Calculated properties

## monoclinic Y4Mg5Ni2 intermetallic (P2/m, no. 10)
r2SCAN results
reflectivity at 450 nm: 52 %
reflectivity at 550 nm: 55 %
reflectivity at 633 nm: 60 %
reflectivity at 650 nm: 62 %

## ScNi2B4 (Immm)
r2SCAN results
reflectivity at 450 nm: 44 %
reflectivity at 550 nm: 50 %
reflectivity at 633 nm: 52 %
reflectivity at 650 nm: 54 %

## Zr8Sb (I4/mmm)
r2SCAN results
reflectivity at 450 nm: 53 %
reflectivity at 550 nm: 56 %
reflectivity at 633 nm: 59 %
reflectivity at 650 nm: 60 %

## hexagonal Sc2Si (scandium silicide) (P-62m, no. 189)
r2SCAN results
reflectivity at 450 nm: 47 %
reflectivity at 550 nm: 49 %
reflectivity at 633 nm: 48 %
reflectivity at 650 nm: 47 %